DFT results

We ran rev-vdW-DF2//r2SCAN+rVV10 on the reaction O-SiH2(NHtBu)* + iPrOH → O-SiH2(OiPr)* + tBuNH2 (co-reactant's ligand exchange; following O-H* + SiH2(NHtBu)2 → O-SiH2(NHtBu)* + tBuNH2; the grafted Si is bonded to one O of the surface) on α-cristobalite SiO2(101) with 4.9 single silanols per nm² (1.63 nm² cell) (remark: r2SCAN+rVV10 missed its lab check on barriers; a higher saddle may lie on the way) and found that its reaction barrier with respect to the adsorbed initial state is 0.68 eV and its ΔE_TS (vs. separated reactants) is -0.16 eV.
We ran HSE06-D3(BJ)//r2SCAN+rVV10 with a ωB97M-V cluster correction on the etch step (*Si)Si(OH)3 + H2O(g) + NH3(g) → *SiH + NH3(g) + Si(OH)4(g) (H2O breaking the last Si-Si back bond, with NH3 as the proton's relay; once the site has reacted with 2 H2O) on Si(110), with one H on each top Si atom (1.25 nm² cell) (remark: r2SCAN+rVV10 missed its lab check on barriers; a higher saddle may lie on the way; the saddle covers only a later part of the step) and found that its E_a from the start of the path is 0.77 eV and its ΔE_TS vs. isolated reactants is -0.94 eV.